Simulation summary

Compound; Symmetry; Theory; Result
monoclinic Nd2Ti2O7; P21; GGA-PBEsol; "high-frequency dielectric constant 5.60; min. optical phonon freq. (Γ point) 61 cm^-1; highest zone-centre phonon wavenumber with the longitudinal-optical (LO) correction 830 cm^-1; average frequency of the IR-active modes 144 cm^-1"
Na7S2Cl3; P3m1; r2SCAN meta-GGA; high-frequency dielectric constant 2.61
NaNO3; Ama2; r2SCAN meta-GGA; "high-frequency dielectric constant 2.20; min. optical phonon freq. (Γ point) 44 cm^-1; highest zone-centre phonon wavenumber with the longitudinal-optical (LO) correction 1495 cm^-1; average frequency of the IR-active modes 65 cm^-1"
KLuS2; R-3m; r2SCAN meta-GGA; "high-frequency dielectric constant 4.53; lowest optic-mode frequency ω_opt,min 101 cm^-1; phonon ω_max 303 cm^-1"
KSnSb; P63mc; r2SCAN meta-GGA; high-frequency dielectric constant 9.81
Hf(CN2)2; Pnnm; r2SCAN meta-GGA; high-frequency dielectric constant 4.44
Sr3WO6; P21/c; r2SCAN meta-GGA; "high-frequency dielectric constant 3.91; min. optical phonon freq. (Γ point) 70 cm^-1; highest zone-centre phonon wavenumber with the longitudinal-optical (LO) correction 799 cm^-1; average frequency of the IR-active modes 143 cm^-1"
CsVTeO6; Ima2; r2SCAN meta-GGA; "high-frequency dielectric constant 4.60; lowest optic-mode frequency ω_opt,min 56 cm^-1; highest zone-centre phonon wavenumber with the longitudinal-optical (LO) correction 1002 cm^-1; maximum principal refractive index n_max 2.21; largest principal value of Z*(V) 7.71 e"
RbKWO4; Cmcm; r2SCAN meta-GGA; "high-frequency dielectric constant 2.45; min. optical phonon freq. (Γ point) 15 cm^-1; highest zone-centre phonon wavenumber with the longitudinal-optical (LO) correction 947 cm^-1"
Tl2BiBr5; Pnma; r2SCAN meta-GGA; high-frequency dielectric constant 5.47
NaMgSeCl; Pmc21; r2SCAN meta-GGA; "high-frequency dielectric constant 3.01; min. optical phonon freq. (Γ point) 20 cm^-1; highest zone-centre phonon wavenumber with the longitudinal-optical (LO) correction 339 cm^-1"
TbBS3; Pna21; r2SCAN meta-GGA; "high-frequency dielectric constant 6.24; min. optical phonon freq. (Γ point) 71 cm^-1; highest zone-centre phonon wavenumber with the longitudinal-optical (LO) correction 899 cm^-1; average frequency of the IR-active modes 135 cm^-1"
AlVBPO8; P2; r2SCAN meta-GGA; "high-frequency dielectric constant 2.70; min. optical phonon freq. (Γ point) 29 cm^-1; highest zone-centre phonon wavenumber with the longitudinal-optical (LO) correction 1217 cm^-1"
ZnHfF6; Fm-3m; r2SCAN meta-GGA; "high-frequency dielectric constant 2.07; min. optical phonon freq. (Γ point) -34 cm^-1; highest zone-centre phonon wavenumber with the longitudinal-optical (LO) correction 676 cm^-1"
Li2GeF6; Fm-3m; HSE06 hybrid DFT; "high-frequency dielectric constant 1.90; min. optical phonon freq. (Γ point) -224 cm^-1; highest zone-centre phonon wavenumber with the longitudinal-optical (LO) correction 702 cm^-1"
IrSiP; Pmn21; r2SCAN meta-GGA; "high-frequency dielectric constant 17.27; min. optical phonon freq. (Γ point) 134 cm^-1; highest zone-centre phonon wavenumber with the longitudinal-optical (LO) correction 510 cm^-1"